DFT results

r2SCAN predicts that interstitial lithium at the 30° Shockley partial with an arsenic core in gallium arsenide in #216 (Burgers vector 1/6⟨112⟩, line along ⟨110⟩, glide plane (111), core structure: glide set, with its core atoms paired along the line, one defect per 16.0 Å of line) has a nearest-neighbor distance of Li at the dislocation core, charge state -1 of 2.65 angstrom, a Loewdin partial charge of the lithium atom at the dislocation core, for overall defect charge -1 of 0.76 e, a distance of the lowest-energy site from the dislocation core centre, charge state -1 of 1.3 angstrom and an excess Voronoi volume of its most stable site in the clean dislocation core, for charge state -1 of 3.1 %.

r2SCAN predicts that interstitial Li at the As core of the 90° Shockley partial in BAs in F-43m (Burgers vector 1/6⟨112⟩, line along ⟨110⟩, glide plane (111), core structure: glide set, with the double-period reconstruction, one defect per 13.5 Å of line) has a distance between lithium and its closest atom in the bulk, charge +1 of 2.12 angstrom and a Löwdin charge of Li in the bulk, charge state +1 of 0.77 e.